Simulation summary

Q: What does rev-vdW-DF2//r2SCAN+rVV10 give for the reaction Al(N2H4)* + N2H4(g) → Al(N2H4)2* at a top Al atom (originally bonded to 3 F and 3 O) on F-terminated α-Al₂O₃(0001) (10.2 F/nm²) (in a rebuilt form of the surface, 1.37 nm² cell) (remark: not checked against measurements; a state may be metastable; the surface has many rebuilt forms, and lower ones may exist)?
A: The ΔE_rxn for the ligand-uptake step is -1.45 eV.

Task: estimate the HSE06-D3(BJ)//r2SCAN+rVV10 result for the reaction La(Me2amd)2* + Cl* + H(Me2amd)(g) → La(Me2amd)3* + HCl(g) (Me2amd = N,N'-dimethylacetamidinate) at a top La atom (originally bonded to 8 Cl) on (10-10) facet of LaCl₃ (1.96 nm² cell) (remark: not checked against measurements; a state may be metastable).
Answer: ΔE_rxn for the ligand-uptake step 1.40 eV

Task: estimate the r2SCAN+rVV10 result for the reaction Zn* + F* + CF3COOH(g) → Zn(CF3COO)* + HF(g) at a top Zn atom (originally bonded to 5 F) on ZnF2(110) (1.65 nm² cell) (remark: not checked against measurements).
Answer: ΔE_rxn for the ligand-uptake step -0.65 eV

Task: estimate the HSE06-D3(BJ)//r2SCAN+rVV10 result for the reaction Al(OH)* + F* + H2O(g) → Al(OH)2* + HF(g) at a top Al atom (originally bonded to 5 F) on α-AlF₃(01-12), 5c site (1.92 nm² cell) (remark: not checked against measurements).
Answer: ΔE_rxn for the ligand-uptake step 0.18 eV

Task: estimate the RPBE//r2SCAN+rVV10 result for the reaction Ni(CH3COO)* + Cl* + CH3COOH(g) → Ni(CH3COO)2* + HCl(g) at a top Ni atom (originally bonded to 5 Cl) on (10-14) facet of NiCl₂ (1.44 nm² cell) (remark: not checked against measurements).
Answer: ΔE_rxn for the ligand-uptake step 0.94 eV

Q: What does HSE06-D3(BJ)//r2SCAN+rVV10 give for the reaction Cd* + F* + HBr(g) → CdBr* + HF(g) at a top Cd atom (originally bonded to 7 F) on (111) facet of CdF₂ (1.50 nm² cell) (remark: not checked against measurements)?
A: The ΔE_rxn for the ligand-uptake step is -1.22 eV.

Task: estimate the rev-vdW-DF2//r2SCAN+rVV10 result for the reaction Zr(OCH3)* + F* + Si(CH3)3(OCH3)(g) → Zr(OCH3)2* + SiF(CH3)3(g) at a top Zr atom (originally bonded to 6 F) on amorphous ZrF4 (1.39 nm² cell) (remark: not checked against measurements; one site of one small amorphous model).
Answer: ΔE_rxn for the ligand-uptake step -0.33 eV

Task: estimate the rev-vdW-DF2//r2SCAN+rVV10 result for the reaction Sn* + F* + HNMe2(g) → Sn(NMe2)* + HF(g) at a top Sn atom (originally bonded to 5 O and 1 F) on fluorinated rutile SnO2(110), with 9.3 F per nm² (1.29 nm² cell) (remark: not checked against measurements; a ligand is more a radical than an anion; electrons also move or pair; its electronic state is in doubt; sensitive to the slab's thickness).
Answer: ΔE_rxn for the ligand-uptake step -0.47 eV

Task: estimate the ωB97M-V//r2SCAN+rVV10 result for the reaction ZrCl3* + F* + HCl(g) → ZrCl4* + HF(g) at a top Zr atom (originally bonded to 6 F; already out on the surface, 6.4 Å from its lattice site) on F-terminated m-ZrO₂(-111) (18.0 F nm⁻²) (in a rebuilt form of the surface, 1.33 nm² cell) (remark: not checked against measurements; a state may be metastable; the surface has many rebuilt forms, and lower ones may exist; the surface is metastable, as it has a lower form).
Answer: ΔE_rxn for the ligand-uptake step 0.48 eV

Task: estimate the r2SCAN+rVV10 result for the reaction Ga* + F* + Zn(C2H5)2(g) → Ga(C2H5)* + ZnF(C2H5)(g) at the added Ga atom (originally bonded to 6 F) on GaF3(01-12) with one added GaF3 unit (2.01 nm² cell) (remark: not checked against measurements).
Answer: ΔE_rxn for the ligand-uptake step -0.78 eV

Task: estimate the ωB97M-V//r2SCAN+rVV10 result for the reaction Sr* + F* + iPrOH(g) → Sr(OiPr)* + HF(g) at a top Sr atom (originally bonded to 7 F) on (111) facet of SrF₂ (1.29 nm² cell) (remark: not checked against measurements).
Answer: ΔE_rxn for the ligand-uptake step 0.68 eV

Task: estimate the HSE06-D3(BJ)//r2SCAN+rVV10 result for the reaction Pd(PEt3)* + PEt3(g) → Pd(PEt3)2* at a top Pd atom (originally bonded to 4 Cl) on α-PdCl₂(110) surface (1.55 nm² cell) (remark: not checked against measurements).
Answer: ΔE_rxn for the ligand-uptake step -1.94 eV

Task: estimate the r2SCAN+rVV10 result for the reaction Y* + CO(g) → Y(CO)* at a top Y atom (originally bonded to 8 F) on (010) facet of YF₃ (1.66 nm² cell) (remark: not checked against measurements).
Answer: ΔE_rxn for the ligand-uptake step -0.46 eV

Task: estimate the RPBE//r2SCAN+rVV10 result for the reaction SnH2* + F* + SiH4(g) → SnH3* + SiH3F(g) at a top Sn atom (originally bonded to 6 F) on (001) facet of SnF₄ (1.65 nm² cell) (remark: not checked against measurements; a state may be metastable).
Answer: ΔE_rxn for the ligand-uptake step -0.25 eV

Task: estimate the RPBE//r2SCAN+rVV10 result for the reaction Cu(CO)* + CO(g) → Cu(CO)2* at a top Cu atom (originally bonded to 3 Cl) on (110) facet of CuCl (1.60 nm² cell) (remark: not checked against measurements; a state may be metastable; the whole slab distorted, so it may not be the real surface).
Answer: ΔE_rxn for the ligand-uptake step -0.08 eV

Q: What does HSE06-D3(BJ)//r2SCAN+rVV10 give for the reaction Si(hfac)3* + Hhfac(g) → Si(hfac)4* + H* (on O) at a top Si atom (originally bonded to 4 O) on amorphous SiO₂ presenting 1.4 free OH per nm² (1.45 nm² cell) (remark: not checked against measurements; a state is an ion pair, not a neutral adsorbed molecule; a state may be metastable; another Si also takes a fifth neighbour, which the equation doesn't show; crowded by its periodic images; one patch of a glass that a learned potential made; the site is in a strained three-membered ring; the surface is metastable, as it has a lower form)?
A: The ΔE_rxn for the ligand-uptake step is 0.30 eV.

Q: What does RPBE//r2SCAN+rVV10 give for the reaction Ni* + F* + SiI4(g) → NiI* + SiFI3(g) at a top Ni atom (originally bonded to 5 F) on (110) facet of NiF₂ (1.20 nm² cell) (remark: not checked against measurements)?
A: The ΔE_rxn for the ligand-uptake step is -0.79 eV.

Q: What does ωB97M-V//r2SCAN+rVV10 give for the reaction Ba(OCH3)* + F* + CH3OH(g) → Ba(OCH3)2* + HF(g) at a top Ba atom (originally bonded to 7 F) on (111) facet of BaF₂ (1.48 nm² cell) (remark: not checked against measurements)?
A: The ΔE_rxn for the ligand-uptake step is 0.88 eV.

Task: estimate the HSE06-D3(BJ)//r2SCAN+rVV10 result for the reaction Mn* + Cl* + HNMe2(g) → Mn(NMe2)* + HCl(g) at a top Mn atom (originally bonded to 5 Cl) on (10-14) facet of MnCl₂ (1.58 nm² cell) (remark: not checked against measurements).
Answer: ΔE_rxn for the ligand-uptake step 1.06 eV

Q: What does HSE06-D3(BJ)//r2SCAN+rVV10 give for the reaction Hf(acac)2* + F* + Sn(acac)2(g) → Hf(acac)3* + SnF(acac)(g) at a top Hf atom (originally bonded to 6 F) on glassy HfOF₂ (1.39 nm² cell) (remark: not checked against measurements; a state may be metastable; crowded by its periodic images; one site of one small amorphous model)?
A: The ΔE_rxn for the ligand-uptake step is -0.39 eV.

Q: What does rev-vdW-DF2//r2SCAN+rVV10 give for the reaction Sc(CH3COO)2* + F* + CH3COOH(g) → Sc(CH3COO)3* + HF(g) at a top Sc atom (originally bonded to 5 F) on ScF₃(100) at its fivefold site (1.62 nm² cell) (remark: not checked against measurements; a state may be metastable; includes a rearrangement of the surface)?
A: The ΔE_rxn for the ligand-uptake step is 0.34 eV.

Q: What does RPBE//r2SCAN+rVV10 give for the reaction Mg(acnac)* + Cl* + Hacnac(g) → Mg(acnac)2* + HCl(g) (acnac = 4-iminopent-2-en-2-olate) at a top Mg atom (originally bonded to 5 Cl) on MgCl2(10-14) (1.56 nm² cell) (remark: not checked against measurements)?
A: The ΔE_rxn for the ligand-uptake step is 1.01 eV.

Q: What does r2SCAN+rVV10 give for the reaction Hf(CF3COO)3* + F* + CF3COOH(g) → Hf(CF3COO)4* + HF(g) at a top Hf atom (originally bonded to 6 F) on (100) facet of HfF₄ (1.52 nm² cell) (remark: not checked against measurements; a state may be metastable)?
A: The ΔE_rxn for the ligand-uptake step is 0.85 eV.

Q: What does r2SCAN+rVV10 give for the reaction Y(SCH3)* + CH3SH(g) → Y(SCH3)2* + H* (on O) at a top Y atom (originally bonded to 5 O) on bare bixbyite Y₂O₃(111) surface (1.94 nm² cell) (remark: not checked against measurements; a state may be metastable)?
A: The ΔE_rxn for the ligand-uptake step is -1.23 eV.